Computed values

| Compound | Symmetry | Functional | Result |
|---|---|---|---|
| TaC2O4 | C2/m | r2SCAN+rVV10 | density 4.33 g/cm^3; E_coh per atom 6.74 eV/atom |
| Ba4PtGa2 | P-3m1 | PBEsol with the coupling to phonons | Sommerfeld coefficient 8.57 mJ/(mol K²) |
| SrMnInH6 | F-43m | HSE06 | calculated energy band gap 1.86 eV |
| Na3SbSe3 | P213 | r2SCAN | mh* along the heaviest direction 5.60 m_0; energy separation to the next band at the valence band maximum 0.05 eV; minimum energy separation to the next conduction band for states near the CBM 0.00 eV; smallest energy separation to the next band among states near the valence band maximum 0.00 eV; absolute CBM offset between spin channels 0.00 eV; energy separation between the VBM and the opposite-spin valence band edge 0.00 eV |